{"formula": "Al2CaPtZn", "sg": "I4mm", "case": "(100) face, 10.3 Å thick layer", "xc": "PBEsol", "vacuum work function [eV]": 4.0}
{"formula": "Mn3Sb", "case": "(111) slab, approx. thickness 9 Å, Fe instead of the outermost Mn", "xc": "PBEsol+SOC", "vacuum work function [eV]": 4.4}